Simulation summary

PBEsol gives Br hopping between interstitial positions in calcium fluoride (CaF2) [Fm-3m] (path: the lowest for long-range travel, charge +1) (remark: not checked against measurements) a lowest eigenvalue of the saddle-point elastic dipole tensor relative to the orientation-averaged ground state (positive for lattice expansion) of -5.7 eV, a middle principal value of the elastic dipole difference between the transition state and the orientational average of the ground state, positive for expansion of -1.8 eV and a largest eigenvalue of ΔPij = Pij(saddle) − ⟨Pij(ground state)⟩ averaged over orientations (positive for lattice expansion) of 0.6 eV. r2SCAN gives He hopping between interstitial positions in anatase titanium dioxide (path: the lowest for long-range travel, charge 0) (remark: not checked against measurements) a lowest eigenvalue of the saddle-point elastic dipole tensor relative to the orientation-averaged ground state (positive for lattice expansion) of -1.4 eV, a middle principal value of the elastic dipole difference between the transition state and the orientational average of the ground state, positive for expansion of 2.2 eV and a largest eigenvalue of ΔPij = Pij(saddle) − ⟨Pij(ground state)⟩ averaged over orientations (positive for lattice expansion) of 2.4 eV.